Calculated properties

Task: estimate the transition-state theory on HSE06-D3(BJ)//r2SCAN+rVV10 result for the reaction Ru(acac)2(CO)2 → Ru(acac)2(CO)* + CO (Ru(acac)2(CO)2 = bis(acetylacetonato)dicarbonylruthenium) at a full inhibitor layer of (dimethylamino)trimethylsilane (bound by SiMe3(NMe2) + H* → SiC3H9* + C2H7N; 0.7 per nm²) on methylated amorphous SiO2 with 2.8 Si-CH3/nm² and 1.4 OH/nm² (model of SiOCH) (1.45 nm² cell, gas at 10 Pa) (remark: not checked against measurements; one patch of a glass that a learned potential made; the slab may have a lower form; with estimated vibrations).
Answer: log10 of the net rate per site in s⁻¹ at 150 °C, ignoring competing reactions -15.1, log10 of the net rate per site in s⁻¹ at 250 °C, ignoring competing reactions -12.7 and log10 of the net rate per site in s⁻¹ at 350 °C, ignoring competing reactions -11.1

Task: estimate the transition-state theory on r2SCAN+rVV10 result for the reaction O-H* + MoO2Cl2 → O-MoO2Cl* + HCl at a full inhibitor layer of (dimethylamino)trimethylsilane (bound by SiMe3(NMe2) + H* → SiC3H9* + C2H7N; 3.4 per nm²), less one molecule per cell, on OH- and H-passivated Si(100)-(2×1) with one of each on every dimer and the OH groups lined up on a single side of the row (1.18 nm² cell, gas at 10 Pa) (remark: not checked against measurements; an unconfirmed saddle; with estimated vibrations).
Answer: log10 of the net rate per site in s⁻¹ at 250 °C, ignoring competing reactions -1.5, log10 of the net rate per site in s⁻¹ at 400 °C, ignoring competing reactions -1.4 and log10 of the net rate per site in s⁻¹ at 550 °C, ignoring competing reactions -1.3

Task: estimate the transition-state theory on r2SCAN+rVV10 result for the reaction Ti(NMe2)4 → Ti(NMe2)3* + NMe2* (Ti(NMe2)4 = tetrakis(dimethylamido)titanium) at a full inhibitor layer of (dimethylamino)trimethylsilane (bound by SiMe3(NMe2) → SiC5H14N* + ½ H2; 1.9 per nm²) on bare Ru(0001) slab (1.57 nm² cell, gas at 10 Pa) (remark: not checked against measurements; from a constrained structure, not a true saddle; the inhibitors move aside, over an unknown barrier; the product can fall back, so it assumes a further step that takes 1 s; the top may be a constrained point on the way into the layer; with estimated vibrations).
Answer: log10 of the net rate per site in s⁻¹ at 150 °C, ignoring competing reactions -15.4, log10 of the net rate per site in s⁻¹ at 250 °C, ignoring competing reactions -16.4 and log10 of the net rate per site in s⁻¹ at 350 °C, ignoring competing reactions -17.0

Q: What does transition-state theory on optB88-vdW//r2SCAN+rVV10 give for the reaction O-[C3H9Si]* + Hf(NMe2)4 → O-Hf(NMe2)3* + [C3H9Si]NMe2 (Hf(NMe2)4 = tetrakis(dimethylamido)hafnium) at a full inhibitor layer of (dimethylamino)trimethylsilane (bound by SiMe3(NMe2) + H* → SiC3H9* + C2H7N; 2.5 per nm²), less one molecule per cell, on amorphous HfO2 film surface with an areal OH density of 6.7/nm² (1.19 nm² cell, gas at 10 Pa) (remark: not checked against measurements; from a constrained structure, not a true saddle; one patch of a glass that a learned potential made; other bonds change too; with estimated vibrations)?
A: The log10 of the net rate per site in s⁻¹ at 150 °C, ignoring competing reactions is -12.6, the log10 of the net rate per site in s⁻¹ at 250 °C, ignoring competing reactions is -11.6 and the log10 of the net rate per site in s⁻¹ at 350 °C, ignoring competing reactions is -10.9.